Computed values

| Compound | Symmetry | Theory | Result |
|---|---|---|---|
| ordered LiI0.5Cl0.5 | Fd-3m | HSE06 hybrid DFT | calculated least direct gap 4.53 eV; calculated band gap with spin-orbit coupling 4.22 eV |
| Hg2MoO4 | P2/c | HSE06 hybrid DFT | calculated least direct gap 3.16 eV |